Simulation summary

W3Ti3C2N4 (P63/mmc) | r2SCAN meta-GGA | mean atomic volume: 9.9 Å^3/atom
Zr4PdTe8 (P-3m1) | r2SCAN meta-GGA | net spin moment: 0.00 Bohr magnetons per atom
Sn2Ba5O9 (C2/m) | r2SCAN meta-GGA | shear modulus μ: 45 GPa | Young's modulus: 118 GPa
La2NiGeO6 (R-3) | r2SCAN meta-GGA | net spin moment: 0.00 Bohr magnetons per atom